Simulation summary

Q: What does DFT (PBEsol) give for ScInN2 [P4/mmm] (+0.75% uniaxial strain along [001])?
A: The m<sub>h</sub>* (harmonic average over directions) is 0.503 m0, the E(ε) − E(0) is 0.444 meV/atom and the stress along the uniaxial loading direction (positive for tension) is 1.725 GPa.

Q: What does rSCAN give for rock-salt KBr [Fm-3m] (at 3 GPa)?
A: The m<sub>h</sub>* (harmonic average over directions) is 1.134 m0.

Task: estimate the DFT (PBE) result for monoclinic Cd3 S1 Se1 Te1 [Cc].
Answer: m<sub>h</sub>* (harmonic average over directions) 0.180 m0

Task: estimate the TPSS result for Ta<sub>3</sub>SbO<sub>10</sub> [Pm] (remark: doubtful).
Answer: m<sub>h</sub>* (harmonic average over directions) 4.772 m0

Task: estimate the DFT (PBE) result for Ta2O5 [Cmmm].
Answer: m<sub>h</sub>* (harmonic average over directions) 2.119 m0

Q: What does DFT (r2SCAN) give for ZrTi3O8 [P-4m2] (-1.2% biaxial strain in the (110) plane) (remark: doubtful)?
A: The m<sub>h</sub>* (harmonic average over directions) is 3.012 m0.

Q: What does DFT (LDA) give for Ba2ZrTiO6 [Amm2] (+1.12% shear strain between [010] and [100]) (remark: doubtful)?
A: The m<sub>h</sub>* (harmonic average over directions) is 1.186 m0.

Task: estimate the GFN1-xTB (tight binding) result for a sheet of W<sub>2</sub>S<sub>3</sub>Se (under an in-plane biaxial strain of +4%).
Answer: m<sub>h</sub>* (harmonic average over directions) 0.849 m0, E(ε) − E(0) 37.56 meV/atom and mean in-plane stress (σ<sub>xx</sub> + σ<sub>yy</sub>)/2 (negative in compression) 4.646 N/m